r²SCAN+D3(BJ) predicts that a neutral interstitial O atom in trigonal Bi2NTi6 (space group P-3m1, trigonal) (27-site supercell) has a density of states within about 0.4 eV of the Fermi level of 0.936 states/eV per atom.

HSE12 gives the (11-20) facet of trigonal CdMgSSe (space group P3m1, trigonal) (10.4 Å thin film) an ionization potential of 6.99 eV.

HISS predicts that orthorhombic B4Mn3 (space group Immm, orthorhombic) has a net moment of 1.25 μB per atom.

r²SCAN+SOC gives a Re substitutional on Nb in cubic BaNbO3 (1 out of 8) (remark: doubtful) a density of states within about 0.4 eV of the Fermi level of 0.248 states/eV per atom.